Calculated properties

| Formula | Space group | Case | Method | Remark | Result |
|---|---|---|---|---|---|
| tetragonal BaTiO3 | P4mm | Cu on Ti's site | r2SCAN with HSE06 band edges | the perfect host is probably unstable at 0 K; not converged with the cell's size; less sure for a partly filled d or f shell; a charge may not be stable; the host's gap is unsure; this method missed its lab check | transition level above valence band (+1/0) 0.43 eV; transition level below conduction band (+1/0) 2.87 eV |
| GaAs | - | antimony atom occupying a gallium lattice site, overall spin moment 1 μB when the defect charge is +1, 0 μB when it is 0 | r²SCAN | this method missed its lab check | transition level above valence band (+1/0) 0.86 eV; transition level below conduction band (+1/0) 0.10 eV |
| Rh interstitial in a-Zn2SiO4 | - | average of the lowest-energy sites of the cells | HSE06 on r2SCAN geometries | not checked against measurements; a learned potential made the glass | transition level above valence band (+3/+1) 1.99 eV; transition level above valence band (+1/0) 3.37 eV; transition level above valence band (0/-1) 3.54 eV |
| tetragonal GeO2 | - | palladium interstitial defect | r2SCAN with HSE06 band edges | a lower state may be missing; less sure for a partly filled d or f shell; an unsure finite-size correction; the host's gap may be too narrow | transition level above valence band (+4/+3) 0.65 eV; transition level below conduction band (+4/+3) 3.11 eV; transition level above valence band (+3/+2) 1.72 eV; transition level below conduction band (+3/+2) 2.03 eV |
| rutile SnO2 | - | scandium atom occupying a tin lattice site, overall spin moment 1 μB when the defect charge is 0, 0 μB when it is -1 | HSE | - | transition level above valence band (0/-1) 0.58 eV; transition level below conduction band (0/-1) 2.28 eV |
| 4H-SiC | - | beryllium atom occupying a silicon lattice site adjacent to a chlorine atom occupying a carbon lattice site, at the hexagonal C site and the quasi-cubic Si site, total magnetic moment 0 μB (charge +1) and 1 μB (charge 0), metastable state of charge +1 | HISS | this method missed its lab check | transition level above valence band (+1/0) 2.92 eV; transition level below conduction band (+1/0) 0.76 eV |
| Si | - | substitutional nitrogen dopant adjacent to an oxygen interstitial defect, overall spin moment 0 μB when the defect charge is +1, 1 μB when it is 0 | HISS | this method missed its lab check | transition level above valence band (+1/0) 0.34 eV; transition level below conduction band (+1/0) 1.08 eV |
| orthorhombic Sb2Se3 | - | aluminum interstitial defect | DD-RSH-CAM | a lower state may be missing; this method missed its lab check | transition level above valence band (+3/+1) 0.69 eV; transition level below conduction band (+3/+1) 0.68 eV |
| ordered In0.25Al0.75P | P-43m | silicon atom occupying an aluminum lattice site, atomically ordered alloy | r2SCAN with HSE06 band edges + a hydrogenic model with r2SCAN's band mass | the host's gap may be too narrow; this method missed its lab check | transition level above valence band (+1/0) 2.32 eV; transition level below conduction band (+1/0) 0.08 eV |
| MgO | Fm-3m | C on O's site, net spin 2 μB at charge +2 and 3 μB at charge +1 | HISS | one charge is never the lowest (negative U); this method missed its lab check | transition level above valence band (+2/+1) 1.78 eV; transition level below conduction band (+2/+1) 6.03 eV |
| ordered In0.25Al0.75As | P-43m | cobalt atom occupying an indium lattice site, atomically ordered alloy | DD-RSH-CAM | not converged with the cell's size; less sure for a partly filled d or f shell; this method missed its lab check | transition level above valence band (0/-1) 0.08 eV; transition level below conduction band (0/-1) 2.18 eV |
| Ni interstitial in a-GeSe | - | average of the lowest-energy sites of the cells | PBEsol on r2SCAN geometries | not checked against measurements; a learned potential made the glass; charge or spin leaves the guest in some cells | transition level above valence band (+2/+1) 0.15 eV; transition level above valence band (+1/0) 0.26 eV |
| ordered Mg0.25Zn0.75Se | P-43m | bismuth atom occupying a zinc lattice site, atomically ordered alloy | HSE | spin-orbit coupling matters here, and is left out; a charge may not be stable; a lower state may be missing; the host's gap may be too narrow | transition level above valence band (+2/+1) 0.01 eV; transition level below conduction band (+2/+1) 2.63 eV |
| stibnite Sb2S3 | Pnma | K on Sb's site, on the 4c site with 6 S neighbours at a mean 2.84 Å | DD-RSH-CAM | - | transition level above valence band (0/-2) 0.56 eV; transition level below conduction band (0/-2) 1.25 eV |
| 2H-MoSe2 | P6_3/mmc | palladium atom occupying a molybdenum lattice site | DD-RSH-CAM | less sure for a partly filled d or f shell | transition level above valence band (+1/0) 0.14 eV; transition level below conduction band (+1/0) 1.24 eV; transition level above valence band (0/-1) 0.66 eV; transition level below conduction band (0/-1) 0.72 eV |
| GaN | - | manganese atom occupying a gallium lattice site adjacent to a zinc atom occupying a gallium lattice site, global-minimum configuration found for each charge state | DD-r2SCAN | not checked against measurements | transition level above valence band (0/-1) 1.53 eV; pressure coefficient of the transition level's height above the valence band (0/-1) 14 meV/GPa; pressure coefficient of the transition level's depth below the conduction band (0/-1) 23 meV/GPa |
| β-Si3N4 | P63/m | Ti on Si's site next to interstitial H, in its lowest form at each charge | r²SCAN | not checked against measurements | transition level above valence band (+1/0) 2.38 eV; pressure coefficient of the transition level's height above the valence band (+1/0) 9 meV/GPa; pressure coefficient of the transition level's depth below the conduction band (+1/0) 6 meV/GPa |
| ordered Ga0.5Al0.5Sb | P-4m2 | silver atom occupying a gallium lattice site, atomically ordered alloy | HSE | spin-orbit coupling matters here, and is left out; may be too deep; less sure for a partly filled d or f shell | transition level above valence band (0/-1) 0.20 eV; transition level below conduction band (0/-1) 0.89 eV; transition level above valence band (-1/-2) 0.53 eV; transition level below conduction band (-1/-2) 0.56 eV |
| ordered Ga0.75Al0.25P | P-43m | hydrogen atom occupying a phosphorus lattice site, atomically ordered alloy | DD-RSH-CAM | - | transition level above valence band (+2/0) 0.90 eV; transition level below conduction band (+2/0) 1.48 eV |
| zinc-blende GaP | F-43m | Ga on P's site, net spin 2 μB at charge 0 and 1 μB at charge -1 | DD-r2SCAN | the spin is unsure | transition level above valence band (0/-1) 0.86 eV; transition level below conduction band (0/-1) 1.49 eV |
| C-type La2O3 | - | tungsten interstitial defect | HSE | a lower state may be missing; spin-orbit coupling matters here, and is left out; less sure for a partly filled d or f shell; r2SCAN misplaces the host's 4f levels; an unsure finite-size correction; the host's gap may be too narrow; this method missed its lab check | transition level above valence band (+6/+5) 2.08 eV; transition level below conduction band (+6/+5) 2.87 eV |
| C | Fd-3m | Sn on C's site next to a vacancy of C, net spin 1 μB at charge +1 and 2 μB at charge 0 | r²SCAN | this method missed its lab check | transition level above valence band (+1/0) 0.44 eV; transition level below conduction band (+1/0) 3.91 eV |
| YAG (Y3Al5O12) | Ia-3d | silver atom occupying an yttrium lattice site | HSE | less sure for a partly filled d or f shell; a charge may not be stable; the carriers may be the host's own; the host's gap may be too narrow | transition level above valence band (+2/+1) 0.43 eV; transition level below conduction band (+2/+1) 5.86 eV |
| monoclinic HfO2 | - | niobium atom occupying a hafnium lattice site adjacent to an yttrium atom occupying a hafnium lattice site, global-minimum configuration found for each charge state | HSE | its two charges lie on unlike sites or axes; not checked against measurements | transition level above valence band (0/-1) 4.02 eV; pressure coefficient of the transition level's height above the valence band (0/-1) 14 meV/GPa; pressure coefficient of the transition level's depth below the conduction band (0/-1) -13 meV/GPa |
| alpha-Al2O3 | R-3c | magnesium atom occupying an aluminum lattice site adjacent to a hydrogen interstitial defect, overall spin moment 2 μB when the defect charge is +2, 1 μB when it is +1 | HSE | it has rearranged away from the named sites; one charge is never the lowest (negative U) | transition level above valence band (+2/+1) 0.50 eV; transition level below conduction band (+2/+1) 7.61 eV |
| zircon-type ZrSiO4 | - | boron interstitial defect | G0W0 from r2SCAN + r2SCAN relaxation energies | a lower state may be missing; an unsure finite-size correction; the host's gap may be too narrow; not converged with the cell's size; not checked against measurements | transition level above valence band (+3/+1) 4.78 eV |
| interstitial Ge in amorphous SiBCN containing 8% H | - | average of the lowest-energy sites of the cells | DD-PBE0 on r2SCAN geometries | not checked against measurements; the glass is a bond-switching model; the guest binds to a flaw of the glass in some cells; charge or spin leaves the guest in some cells; this method may prefer other sites; a charge between them is left out, as it didn't stay on the guest | transition level above valence band (+4/+2) 0.17 eV |
| AlN | - | hafnium atom occupying an aluminum lattice site adjacent to a magnesium atom occupying an aluminum lattice site, global-minimum configuration found for each charge state | DD-r2SCAN | its two charges lie on unlike sites or axes; not checked against measurements | transition level above valence band (+1/0) 0.71 eV; pressure coefficient of the transition level's height above the valence band (+1/0) -7 meV/GPa; pressure coefficient of the transition level's depth below the conduction band (+1/0) 50 meV/GPa |
| extra Sc atom in OSG (SiCOH) with a methyl group on every Si | - | average of the lowest-energy sites of the cells | DD-PBE0 on r2SCAN geometries | not checked against measurements; the glass is a bond-switching model | transition level above valence band (+2/+1) 4.28 eV; transition level above valence band (+1/0) 6.96 eV |
| ordered Hf0.5Zr0.5O2 | Pc | tantalum atom occupying a hafnium lattice site adjacent to a zirconium-site vacancy, ordered alloy, lowest-energy configuration for each charge state | r²SCAN | its two charges lie on unlike sites or axes; not checked against measurements | transition level above valence band (-3/-4) 4.43 eV; pressure coefficient of the transition level's height above the valence band (-3/-4) 16 meV/GPa; pressure coefficient of the transition level's depth below the conduction band (-3/-4) -3 meV/GPa |
| ordered AlSb0.125As0.875 | F-43m | cadmium atom occupying an aluminum lattice site, ordered alloy, 16e site, 3 As + 1 Sb neighbours at a mean 2.49 Å | r2SCAN with HSE06 band edges + a polaron self-interaction correction | may be too deep; this method missed its lab check | transition level above valence band (0/-1) 0.58 eV; transition level below conduction band (0/-1) 1.07 eV |
| adjacent Mn-on-W and O-on-Se substitution pair in suspended monolayer 2H-WSe2 | - | - | dielectric-dependent range-separated hybrid r2SCAN | such values missed their lab check | transition level above valence band (+1/0) 0.42 eV; transition level below conduction band (+1/0) 2.15 eV; transition level relative to the vacuum level (+1/0) -5.34 eV; transition level above valence band (0/-1) 1.55 eV; transition level below conduction band (0/-1) 1.02 eV; transition level relative to the vacuum level (0/-1) -4.21 eV |